First-principles data

crystal, space group, system, functional, remark, result
α-quartz SiO2(0001) with 9.7 geminal silanols per nm², -, "etch step (*O)SiF3 + HF(g) + MeOH(g) → *OH + CH3OH(g) + SiF4(g) (HF breaking the last Si-O back bond, with MeOH as the proton's relay; once the site has reacted with 1 HF), 1.44 nm² cell", r2SCAN+rVV10, -, length of the new O-H bond in the product 0.98 Å
sinoite (Si2N2O), -, "nitrogen vacancy (V_{N}), charge +3, atom: N with 4 Si at 1.79 to 2.04 Å, 4.5 Å from the defect", PBEsol ΔSCF on r2SCAN geometries, "such values missed their lab check; metastable, as the same atoms form a lower defect; a lower, rearranged state exists", core-level N 1s binding-energy shift (relative to the perfect crystal) 2.58 eV
h-BN, -, "vacancy–boron complex (V_{N}–B_{N}), at the measured lattice, charge 0, spin 1/2, about Cs symmetry, nucleus: B with 2 N at 1.39 to 1.40 Å, 2.71 Å from the atom with the most spin", r2SCAN on HSE06 geometries, in a test radical the isotropic part was over 25% off the all-electron value, isotropic ¹¹B hyperfine coupling a -11.3 MHz; axial ¹¹B hyperfine coupling b (A∥ = a + 2b) 0.68 MHz
In-Zn-O in the amorphous phase (In:Zn at. ratio 1:5), -, "O atom (bonded to 1 In and 3 Zn; 2.70 Å from the defect) at an O vacancy (charge 0; the missing O was bonded to 1 In and 3 Zn; nearest metals In at 2.1 Å, Zn at 2.2 Å, Zn at 2.5 Å, Zn at 2.7 Å and Zn at 3.1 Å)", DFT (r2SCAN), not checked against measurements; a learned potential made the glass; it may ionize in a larger cell; with the core hole its sign may differ, initial-state O 1s binding-energy shift (relative to its element's mean in the defect-free film) 0.22 eV; initial-state O 1s binding-energy shift (relative to the same atom without the defect) 0.18 eV
wurtzite AlN, P63mc, "vacancy–hafnium complex (V_{N}–Hf_{Al}), net spin 2 μB at charge 0 and 1 μB at charge -1", hybrid DFT (HSE06), such energies were too low in their lab check, vertical emission energy if radiative (electron capture at charge 0) 0.64 eV; vertical photoionization energy (electron release from charge -1) 2.01 eV; vertical emission energy if radiative (hole capture at charge -1) 3.58 eV; vertical photoionization energy (hole release from charge 0) 4.95 eV
"HfO2 (polar orthorhombic, No. 29) doped with Sc and V on 3.12% and 3.12% of the cation sites respectively", -, "stress-free, one quasi-random Hf30ScVO64 cell, single domain, axis 1 the long one and 3 along the polarization as counted from fluorite", hybrid DFT (HSE06), not checked against measurements, elastic constant C11 308 GPa; elastic constant C22 401 GPa; elastic constant C33 396 GPa; elastic constant C23 126 GPa; elastic constant C13 84 GPa; elastic constant C12 117 GPa
β-Si3N4(10-10) with NH2 and NH coverages of 4.5 and 4.5 nm⁻², -, "etch step (*N)3Si(OH) + H2O(g) → (*N)2Si(OH)2 + *NH (H2O breaking the Si-N back bond, with a neighbouring group of the surface as the proton's relay), 1.32 nm² cell", HSE06-D3(BJ)//r2SCAN+rVV10 with a ωB97M-V cluster correction, not checked against measurements, adsorption energy before reaction (negative if bound) -0.59 eV; reaction energy (from the separated reactants to the product) -0.17 eV
"Zr-substituted 2H-WSe2 (P63/mmc, 4.17% of W replaced, N_Zr = 6.7×10²⁰ cm⁻³)", -, "bulk layered crystal, periodic array of neutral dopants, at the undoped r2SCAN+rVV10 lattice, no spin-orbit coupling", r2SCAN on r2SCAN+rVV10 geometries, not checked against measurements, calculated band gap of the undoped host 1.136 eV